First-principles data

## Ti2NiAl [I4/mmm], (100) surface, 6.2 Å film
DFT (LDA) results
density of states within about 0.2 eV of the Fermi level: 1.297 states/eV per atom

## Ni5GeS2 [I4/mmm], 2D form, number of layers: 1
hybrid DFT (HSE06) results
density of states within about 0.2 eV of the Fermi level: 0.415 states/eV per atom

## SrPdAgAs2 [P4/nmm], (100) surface, d_slab = 8.8 Å
MS-B86bl results
density of states within about 0.2 eV of the Fermi level: 0.339 states/eV per atom

## SrNi2Ge2 [I4/mmm], (101) surface, 11.5 Å film
vdW-DF2 results
density of states within about 0.2 eV of the Fermi level: 0.669 states/eV per atom

## Eu3Bi2S4F4 [I4/mmm], sheet, 1 layer
HSE06+D3(BJ) results
remark: doubtful
density of states within about 0.2 eV of the Fermi level: 0.395 states/eV per atom

## NbNi2Al [P4/mmm], (110) surface, d_slab = 9.8 Å
r²SCAN+rVV10 results
density of states within about 0.2 eV of the Fermi level: 0.638 states/eV per atom

## Au8InSn2 [C2/m], (001) surface, d_slab = 19.3 Å
vdW-DF results
remark: doubtful: the cells may differ in a second way, such as a distortion that only some of them made, so their differences needn't come from the stated change
density of states within about 0.2 eV of the Fermi level: 0.363 states/eV per atom

## CaZn3Ge2 [C2/m], (100) surface, d_slab = 21.5 Å
vdW-DF3-opt2 results
density of states within about 0.2 eV of the Fermi level: 0.275 states/eV per atom

## WIr5Al4 [P4/mmm], (110) surface, 8.2 Å film
DFT (PBEsol) results
remark: doubtful
density of states within about 0.2 eV of the Fermi level: 0.580 states/eV per atom

## Mo6Ag [Fmmm], (100) surface, d_slab = 7.8 Å
r²SCAN+SOC results
density of states within about 0.2 eV of the Fermi level: 0.846 states/eV per atom

## Mg3WRh4 [I4/mmm], (100) surface, d_slab = 10.9 Å
WC results
density of states within about 0.2 eV of the Fermi level: 0.481 states/eV per atom

## RhIr2Te6 [C2/m], (110) surface, 7.9 Å film
hybrid DFT (HSE06) results
density of states within about 0.2 eV of the Fermi level: 0.418 states/eV per atom